{"compound": "tetragonal ordered Sr0.5Ca0.5NbNO2", "space_group": "I4mm", "method": "DFT (r2SCAN)", "remark": "doubtful: the cell and its end members may not have kept one structure", "SrNbNO2–CaNbNO2 mixing energy (P4mm endmembers as reference) [meV per atom]": 2.039}